Task: estimate the r2SCAN+U result for Ta3V5O20 (P1, triclinic).
Answer: modulus of elasticity in shear 36 GPa and modulus of elasticity in tension 90 GPa

Q: What does r2SCAN meta-GGA give for Ga3GeCN3 (Pmn21, orthorhombic)?
A: The modulus of elasticity in shear is 122 GPa and the modulus of elasticity in tension is 301 GPa.

Q: What does r2SCAN+rVV10 give for Ca2RuC18H18Br6 (P-3)?
A: The modulus of elasticity in shear is 31 GPa and the modulus of elasticity in tension is 76 GPa.

Task: estimate the r2SCAN meta-GGA result for Ra2HgSn (Amm2, orthorhombic).
Answer: modulus of elasticity in shear 11 GPa and modulus of elasticity in tension 29 GPa

Task: estimate the DFT (PBEsol) result for BaGaSi5 (Pnma, orthorhombic).
Answer: modulus of elasticity in shear 60 GPa and modulus of elasticity in tension 142 GPa

Task: estimate the r2SCAN+rVV10 result for Zn2InOF5 (P21, monoclinic).
Answer: modulus of elasticity in shear 31 GPa and modulus of elasticity in tension 83 GPa

Task: estimate the r2SCAN+rVV10 result for Ca3YCoHf5Ti6O28 (P1).
Answer: modulus of elasticity in shear 100 GPa and modulus of elasticity in tension 255 GPa

Q: What does r2SCAN meta-GGA give for Ru3O8 (Pmma, orthorhombic)?
A: The modulus of elasticity in shear is 99 GPa and the modulus of elasticity in tension is 253 GPa.

Q: What does r2SCAN+U give for Gd2CuO4 (I4/mmm)?
A: The modulus of elasticity in shear is 70 GPa and the modulus of elasticity in tension is 182 GPa.

Q: What does r2SCAN+rVV10 give for Cs5AgSi3Te9 (P213, cubic)?
A: The modulus of elasticity in shear is 5 GPa and the modulus of elasticity in tension is 13 GPa.

Q: What does r2SCAN meta-GGA give for BeGa2O4 (R-3, rhombohedral)?
A: The modulus of elasticity in shear is 58 GPa and the modulus of elasticity in tension is 155 GPa.

Task: estimate the r2SCAN meta-GGA result for YIn4O6 (I4/mmm, tetragonal).
Answer: modulus of elasticity in shear 36 GPa and modulus of elasticity in tension 98 GPa

Q: What does r2SCAN meta-GGA give for Ag3GaAl5 (P3m1, trigonal)?
A: The modulus of elasticity in shear is 30 GPa and the modulus of elasticity in tension is 82 GPa.

Q: What does r2SCAN meta-GGA give for Li6Os8Rh7 (P-3m1, trigonal)?
A: The modulus of elasticity in shear is 84 GPa and the modulus of elasticity in tension is 217 GPa.

Q: What does r2SCAN+U give for BaPbMnTiO6 (R3m)?
A: The modulus of elasticity in shear is 76 GPa and the modulus of elasticity in tension is 185 GPa.

Q: What does r2SCAN meta-GGA give for Sc2GaN3 (Cmc21, orthorhombic)?
A: The modulus of elasticity in shear is 66 GPa and the modulus of elasticity in tension is 174 GPa.

Task: estimate the r2SCAN+D4 result for La2HPO2 (Imm2, orthorhombic).
Answer: modulus of elasticity in shear 25 GPa and modulus of elasticity in tension 66 GPa

Q: What does r2SCAN meta-GGA give for GdLuO3 (R3c, rhombohedral)?
A: The modulus of elasticity in shear is 68 GPa and the modulus of elasticity in tension is 176 GPa.

Q: What does r2SCAN meta-GGA give for MgZn2-type ZrTc2?
A: The modulus of elasticity in shear is 33.8 GPa and the modulus of elasticity in tension is 96.7 GPa.

Task: estimate the r2SCAN meta-GGA result for Li3Y13O10N6 (R3m, rhombohedral).
Answer: modulus of elasticity in shear 60 GPa and modulus of elasticity in tension 155 GPa

Task: estimate the DFT (PBEsol) result for Nb2SiS (P-6m2).
Answer: modulus of elasticity in shear 99 GPa and modulus of elasticity in tension 253 GPa

Task: estimate the r2SCAN meta-GGA result for Co3Be17Al4 (P-43m, cubic).
Answer: modulus of elasticity in shear 148 GPa and modulus of elasticity in tension 332 GPa

Task: estimate the r2SCAN+rVV10 result for PbSn5O12 (Cmmm, orthorhombic).
Answer: modulus of elasticity in shear 89 GPa and modulus of elasticity in tension 232 GPa

Q: What does r2SCAN meta-GGA give for LiAl7 (Fm-3m, cubic)?
A: The modulus of elasticity in shear is 47 GPa and the modulus of elasticity in tension is 119 GPa.

Q: What does r2SCAN meta-GGA give for LiIr2SnGe2 (P63/mmc, hexagonal)?
A: The modulus of elasticity in shear is 63 GPa and the modulus of elasticity in tension is 166 GPa.

Task: estimate the r2SCAN+rVV10 result for Sn2Se3 (Pnma).
Answer: modulus of elasticity in shear 15 GPa and modulus of elasticity in tension 39 GPa

Task: estimate the r2SCAN+rVV10 result for In4Ga4GeSiTe8 (P-4, tetragonal).
Answer: modulus of elasticity in shear 20 GPa and modulus of elasticity in tension 51 GPa

Q: What does r2SCAN meta-GGA give for RbKBi2O6 (Fm-3m, cubic)?
A: The modulus of elasticity in shear is 80 GPa and the modulus of elasticity in tension is 191 GPa.

Task: estimate the DFT (PBEsol) result for Na2TlW2Mo2O12 (P42/nnm).
Answer: modulus of elasticity in shear 112 GPa and modulus of elasticity in tension 284 GPa

Q: What does r2SCAN meta-GGA give for NaCaTiV3Co4Sb6 (Pm, monoclinic)?
A: The modulus of elasticity in shear is 46 GPa and the modulus of elasticity in tension is 116 GPa.

Q: What does r2SCAN meta-GGA give for MgGa3ZrN5 (R3m, rhombohedral)?
A: The modulus of elasticity in shear is 94 GPa and the modulus of elasticity in tension is 241 GPa.

Experimentally, W2C (phase not stated) has a Young's modulus of 419.72 GPa (293 K).
Q: What does r2SCAN meta-GGA give for zeta-Fe2N-type W2C?
A: The modulus of elasticity in shear is 176 GPa and the modulus of elasticity in tension is 453 GPa.